| crystal | case | theory | remark | solute segregation energy, referenced to a substitutional site in bulk CuAl2 (negative values favour segregation) [eV] |
|---|---|---|---|---|
| P substituting for Cu at the (112)[1-10] symmetric tilt grain boundary in θ-CuAl2 | substituting on the most compressed Cu site, one solute atom per 0.83 nm² | r2SCAN | not checked against measurements | 0.39 |
| Cu substituting for Al at the metastable form of the coincidence interface of Al-terminated θ-CuAl2(001) with Ta-terminated WC-type TaN(0001) | substituting on the most open Al site, one antisite atom per 1.08 nm², matched at 3:15 surface cells, rotated by 15°, TaN strained by 0.1% and -3.7% | r2SCAN | not checked against measurements; an idealized interface, with no sites tried inside the TaN; the clean interface may be only metastable | -0.03 |